Calculated properties

isolated Ge adatom on Pt(100) by RPBE (remark: not checked against measurements) → adsorption energy relative to the free atom (negative = bound) -5.614 eV